Computed values

1. Sn(N(CH3)2)4 + CH3 → Sn(CH3NCH2)(N(CH3)2)3 + CH4 (gas-phase abstraction): r2SCAN-D4//ωB97X-D3(BJ) (remark: the same calculation in ωB97M-V missed its lab check on activation energies) ΔH‡(298 K) relative to separated reactants on the doublet surface 12.5 kJ mol⁻¹
2. the gas-phase insertion GeH4 + SiF2 → GeH3SiHF2: PW6B95-D3(BJ)//ωB97X-D3(BJ) (remark: the same calculation in ωB97M-V missed its lab check on activation energies) ΔH‡(298 K) relative to separated reactants on the singlet surface 118.7 kJ mol⁻¹
3. gas-phase reaction CH2CCHNH2 → CHCCHNH + H2: r2SCAN+rVV10//PBE0-D3(BJ) (remark: the same calculation in ωB97M-V missed its lab check on main-group barriers) ΔH‡(298 K), single step 276.2 kJ mol⁻¹
4. exchange reaction SnH2(CH3)2(g) + SiH4(g) → SnH3(CH3)(g) + SiH3CH3(g): CCSD(T)//ωB97X-D3(BJ) (remark: not checked against measurements; its basis overbinds saddles with such heavy atoms, so the barrier is probably too low) ΔH‡(298 K) relative to separated reactants on the singlet surface 266.0 kJ mol⁻¹
5. the gas-phase abstraction ScCp2Cl + SiCl3 → ScCp2 + SiCl4: PW6B95-D3(BJ)//ωB97X-D3(BJ) (remark: the same calculation in ωB97M-V missed its lab check on activation energies; the saddle lies below the separated products) ΔH‡(298 K) relative to separated reactants on the doublet surface -63.5 kJ mol⁻¹
6. the gas-phase protolysis Ir(EtCp)(CO)2 + N2H4 → Ir(NH2NH)(CO)2 + EtCpH, EtCpH: 1-ethylcyclopentadiene: PBE0-D3(BJ)//ωB97X-D3(BJ) (remark: the same calculation in ωB97M-V missed its lab check on activation energies) ΔH‡(298 K) relative to separated reactants on the singlet surface 94.7 kJ mol⁻¹
7. formation of Mo(NH2NH)(OH)Cl3 from MoOCl3 and N2H4 via gas-phase addition: PBE0-D3(BJ)//ωB97X-D3(BJ) (remark: not checked against measurements) ΔH‡(298 K) relative to separated reactants on the doublet surface 27.9 kJ mol⁻¹
8. gas-phase reaction Hf(CH3O)3(OH) + H2O → Hf(CH3O)2(OH)2 + CH3OH: CCSD(T)//ωB97X-D3(BJ) (remark: the same calculation in ωB97M-V missed its lab check on activation energies; the saddle lies below the separated products; its basis overbinds saddles with such heavy atoms, so the barrier is probably too low) ΔH‡(298 K) relative to separated reactants on the singlet surface -13.5 kJ mol⁻¹
9. the gas-phase protolysis SnH3(CH3) + H2 → SnH4 + CH4: CCSD(T)//ωB97X-D3(BJ) (remark: the same calculation in ωB97M-V missed its lab check on activation energies; its basis overbinds saddles with such heavy atoms, so the barrier is probably too low) ΔH‡(298 K) relative to separated reactants on the singlet surface 295.1 kJ mol⁻¹
10. the gas-phase protolysis Rh(MeCp)(chd) + HCOOH → Rh(HCOO)(chd) + MeCpH, MeCpH: 1-methylcyclopentadiene, chd: 1,3-cyclohexadiene: PBE0-D3(BJ)//ωB97X-D3(BJ) (remark: the same calculation in ωB97M-V missed its lab check on activation energies) ΔH‡(298 K) relative to separated reactants on the singlet surface 101.1 kJ mol⁻¹
11. gas-phase reaction CoCp2 + Si(OCH3)(OSiH3)3 → Co(CH3O)Cp + Si(OSiH3)3(cyclo[CHCHCHCHCH]), second reactant: a molecular model of a methoxy group; surface modeled: silica: r2SCAN-D4//ωB97X-D3(BJ) (remark: not checked against measurements; the saddle lies below the separated products; another of the model's groups binds in the highest saddle, which may lie too low) transition-state enthalpy relative to the free reactants at 298 K for the quartet pathway 157.6 kJ mol⁻¹
12. gas-phase formation of Sn(SiH3)(CH3)3 and SiH3CH3 from Sn(CH3)4 and Si2H6 by silylation: PBE0-D3(BJ)//ωB97X-D3(BJ) (remark: not checked against measurements) ΔH‡(298 K) relative to separated reactants on the singlet surface 252.0 kJ mol⁻¹
13. gas-phase reaction Sn(CH3)4 + CH3CH2OH → Sn(CH3CH2O)(CH3)3 + CH4: ωB97M-V//ωB97X-D3(BJ) (remark: this method missed its lab check on activation energies) ΔH‡(298 K) relative to separated reactants on the singlet surface 130.5 kJ mol⁻¹
14. gas-phase reaction MoH2Cp2 + SiF(OSiH3)3 → MoH2CpF + Si(OSiH3)3(cyclo[CHCHCHCHCH]), second reactant: a molecular model of a fluoride; surface modeled: silica: r2SCAN-D4//ωB97X-D3(BJ) (remark: not checked against measurements; the saddle lies below the separated products) ΔH‡(298 K) relative to separated reactants on the singlet surface 180.9 kJ mol⁻¹
15. gas-phase reaction MoCp2 + Si(OH)(OSiH3)3 → MoH(OSi(OSiH3)3)Cp2, second reactant: a molecular model of a lone silanol; surface modeled: silica: PBE0-D3(BJ)//ωB97X-D3(BJ) (remark: not checked against measurements) activation enthalpy ΔH‡ at 298 K for the triplet pathway from isolated reactants 64.2 kJ mol⁻¹
16. exchange reaction SiHCl(CH3)2(g) + SiH4(g) → SiH2ClCH3(g) + SiH3CH3(g): CCSD(T)//ωB97X-D3(BJ) (remark: not checked against measurements) ΔH‡(298 K) relative to separated reactants on the singlet surface 281.9 kJ mol⁻¹
17. gas-phase abstraction Rh(MeCp)(chd) + Cl → Rh(cyclo[C(CH2)CHCHCHCH])(chd) + HCl, chd: 1,3-cyclohexadiene: PBE0-D3(BJ)//ωB97X-D3(BJ) (remark: the same calculation in ωB97M-V missed its lab check on activation energies; the saddle lies below the separated products; a lower saddle may exist) ΔH‡(298 K) relative to separated reactants on the doublet surface -82.0 kJ mol⁻¹
18. exchange reaction SiH(CH2CH3)2(CH3)(g) + Zn(C2H5)2(g) → SiH(CH2CH3)3(g) + Zn(C2H5)(CH3)(g): PW6B95-D3(BJ)//ωB97X-D3(BJ) (remark: not checked against measurements) ΔH‡(298 K) relative to separated reactants on the singlet surface 168.9 kJ mol⁻¹
19. the gas-phase ligand exchange RhF6 + TiCl4 → RhClF5 + TiCl3F: r2SCAN-D4//ωB97X-D3(BJ) (remark: not checked against measurements) transition-state enthalpy relative to the free reactants at 298 K for the quartet pathway 11.1 kJ mol⁻¹
20. gas-phase protolysis Ni(EtCp)2 + HCOOH → Ni(EtCp)(HCOO) + EtCpH, EtCpH: 1-ethylcyclopentadiene: ωB97M-V//ωB97X-D3(BJ) (remark: this method missed its lab check on activation energies) activation enthalpy ΔH‡ at 298 K for the triplet pathway from isolated reactants 62.0 kJ mol⁻¹
21. the gas-phase oxidative addition Rh(CH2CHCH2)(CO)2 + HBr → RhH(CH2CHCH2)Br(CO)2: CCSD(T)//ωB97X-D3(BJ) (remark: the same calculation in ωB97M-V missed its lab check on activation energies; its basis overbinds saddles with such heavy atoms, so the barrier is probably too low) ΔH‡(298 K) relative to separated reactants on the singlet surface 36.6 kJ mol⁻¹
22. gas-phase reaction Mo(NH2)F5 + NH3 → Mo(NH2)2F4 + HF: r2SCAN-D4//ωB97X-D3(BJ) (remark: the same calculation in ωB97M-V missed its lab check on activation energies; the saddle lies below the separated products) ΔH‡(298 K) relative to separated reactants on the singlet surface 35.4 kJ mol⁻¹
23. gas-phase reaction BCl3 + HBr → BBrCl2 + HCl: CCSD(T)//ωB97X-D3(BJ) (remark: the same calculation in ωB97M-V missed its lab check on activation energies; its basis overbinds saddles with such heavy atoms, so the barrier is probably too low) ΔH‡(298 K) relative to separated reactants on the singlet surface 98.4 kJ mol⁻¹
24. exchange reaction ZnH(C2H5)(g) + SiH4(g) → ZnH2(g) + SiH3CH2CH3(g): ωB97M-V//ωB97X-D3(BJ) (remark: not checked against measurements) ΔH‡(298 K) relative to separated reactants on the singlet surface 129.1 kJ mol⁻¹
25. gas-phase oxidative addition of CH3OH to Ir(Me-amd)(CO) to give IrH(Me-amd)(CH3O)(CO), Me-amd: N,N'-dimethylacetamidinate: ωB97M-V//ωB97X-D3(BJ) (remark: this method missed its lab check on activation energies) ΔH‡(298 K) relative to separated reactants on the singlet surface -42.7 kJ mol⁻¹
26. formation of Si(CH3)3 and SiCl4 from SiCl(CH3)3 and SiCl3 via gas-phase abstraction: r2SCAN-D4//ωB97X-D3(BJ) (remark: the same calculation in ωB97M-V missed its lab check on activation energies) ΔH‡(298 K) relative to separated reactants on the doublet surface 82.5 kJ mol⁻¹
27. the gas-phase ligand exchange Sn(C2H5)2(CH3)2 + Zn(C2H5)2 → Sn(C2H5)3(CH3) + Zn(C2H5)(CH3): r2SCAN-D4//ωB97X-D3(BJ) (remark: not checked against measurements) ΔH‡(298 K) relative to separated reactants on the singlet surface 109.0 kJ mol⁻¹
28. gas-phase oxidative addition of HI to the iridium complex Ir(hfac)(CO)2, yielding IrH(hfac)I(CO)2, hfac: hexafluoroacetylacetonate: ωB97M-V//ωB97X-D3(BJ) (remark: this method missed its lab check on activation energies) ΔH‡(298 K) relative to separated reactants on the singlet surface 31.1 kJ mol⁻¹
29. the gas-phase protolysis ZnH(C2H5) + H2 → ZnH2 + C2H6: PW6B95-D3(BJ)//ωB97X-D3(BJ) (remark: the same calculation in ωB97M-V missed its lab check on activation energies) ΔH‡(298 K) relative to separated reactants on the singlet surface 163.6 kJ mol⁻¹
30. gas-phase silylation Pt(MeCp)(CH3)3 + Si2Cl6 → Pt(SiCl3)(MeCp)(CH3)2 + SiCl3CH3: r2SCAN-D4//ωB97X-D3(BJ) (remark: not checked against measurements; part of the path wasn't followed, so the barrier may be higher; a far lower saddle may exist) ΔH‡(298 K) relative to separated reactants on the singlet surface 205.8 kJ mol⁻¹
31. the gas-phase ligand exchange Pt(CH3)F5 + Al(CH3)3 → Pt(CH3)2F4 + Al(CH3)2F: PW6B95-D3(BJ)//ωB97X-D3(BJ) (remark: not checked against measurements; a species has a lower, rearranged form; a lower saddle may exist; strong spin-orbit coupling is left out; a species is a high-lying triplet, not what would really form) activation enthalpy ΔH‡ at 298 K for the triplet pathway from isolated reactants -310.5 kJ mol⁻¹
32. gas-phase reaction Al(C2H5)(NH2)2 + NH3 → Al(NH2)3 + C2H6: CCSD(T)//ωB97X-D3(BJ) (remark: the same calculation in ωB97M-V missed its lab check on activation energies) ΔH‡(298 K) relative to separated reactants on the singlet surface 46.0 kJ mol⁻¹